First-principles data

alpha-alumina [R-3c, No. 167], zirconium atom occupying an aluminum lattice site paired with a zinc atom occupying an aluminum lattice site, charge -1, spin 1/2, about C1 symmetry, nucleus: Zn with 6 O at 1.91 to 2.24 Å, part of the defect, 2.82 Å from the atom with the most spin by PBEsol on HSE06 geometries (remark: the isotropic part lacks core polarization) => isotropic part of the zinc-67 hyperfine coupling 4.80 MHz, ⁶⁷Zn anisotropic hyperfine constant b (A∥ = a + 2b) 0.46 MHz
rutile SnO2 [P42/mnm], Nb on Sn's site next to Zn on Sn's site, charge 0, spin 1/2, about Cs symmetry, nucleus: Zn with 5 O at 2.00 to 2.27 Å, part of the defect, 2.27 Å from the atom with the most spin by hybrid DFT (HSE06) (remark: the isotropic part lacks core polarization) => isotropic part of the zinc-67 hyperfine coupling -5.05 MHz, ⁶⁷Zn anisotropic hyperfine constant b (A∥ = a + 2b) -0.19 MHz
zinc oxide, iridium atom occupying a zinc lattice site, charge +2, spin 1/2, about Cs symmetry, nucleus: Zn with 4 O at 1.94 to 2.01 Å, 3.5 Å from the atom with the most spin, mean of 2 alike by PBEsol on HSE06 geometries (remark: sensitive to the k-mesh; the isotropic part lacks core polarization) => isotropic part of the zinc-67 hyperfine coupling 25.5 MHz, ⁶⁷Zn anisotropic hyperfine constant b (A∥ = a + 2b) 1.89 MHz